HSE06 gives a substitutional Y impurity at the Mg site (Y_{Mg}) in MgAl2O4 spinel (space group Fd-3m) a dNN(Y–O) at q = +1 of 2.06 Å and a magnitude of the Y displacement from its lattice site for defect charge +1 of 0.01 Å.